Simulation summary

| Compound | Space group | Case | expt. | Functional | Remark | Heat of formation [eV atom⁻¹] |
|---|---|---|---|---|---|---|
| LaPd6Pb | P4/mmm, #123 | - | - | HSE06 | doubtful: it includes the strain energy of another functional's geometry | -0.74 |
| GaAl4P4As | I-4, #82 | - | - | PBEsol | - | -0.51 |
| SrCuSb | P6_3/mmc, #194 | - | - | HSE06 | - | -0.86 |
| LaScGeN2O2 | P3m1 | - | - | rSCAN | doubtful: it includes the strain energy of another functional's geometry | -1.77 |
| FeIr2Al3 | P4/mmm | - | - | r2SCAN | - | -0.80 |
| VCrGaC | P3m1, #156 | P3m1-ordered, unlike-pair fraction 33% | - | HSE06 | doubtful: it includes the strain energy of another functional's geometry | -0.11 |
| Nb2Se | P4/nmm, #129 | - | - | r2SCAN+D3(BJ) | - | -0.63 |
| CaRuPtSi2 | I-4m2, #119 | - | - | LDA | - | -0.91 |
| BePb4SSe4 | I4/m | - | - | PET-MAD-S 1.6 (machine-learned potential) | - | -0.55 |
| SnS | Pmn21 | - | SnS (Pnma): formation enthalpy = -0.5182 eV/atom (298 K) | HSE06 | doubtful: it includes the strain energy of another functional's geometry | -0.33 |
| TiRu4Al3 | Cmcm, #63 | - | - | r2SCAN | - | -0.80 |
| NaFeO3 | R-3 | - | - | HSE06 | - | -1.18 |
| CaMgAg2Au3 | C2, #5 | - | - | HSE06 | - | -0.44 |
| W3CrB4 | Imm2, #44 | - | - | PBEsol | - | -0.45 |
| V4AlSn | I422, #97 | - | - | PBEsol | - | 0.18 |
| In8O8Te3S | P4/mmm, #123 | - | - | MACE-MPA-0 (machine-learned potential) | - | -1.02 |